C3H12GaN in No. 160, under 6 GPa by r2SCAN+D3(BJ) (remark: without LO-TO splitting) -> highest zone-center phonon 3162 cm⁻¹
AuSbS2 in No. 62 by MACE-MPA-0+D3(BJ) (machine-learned potential) (remark: without LO-TO splitting) -> highest zone-center phonon 309 cm⁻¹
Ni3Pd in No. 139 by DFT-PBEsol (remark: without LO-TO splitting) -> highest zone-center phonon 277 cm⁻¹
C5H8N4O4 in No. 9, under 4 GPa by rVV10 (remark: without LO-TO splitting) -> highest zone-center phonon 3449 cm⁻¹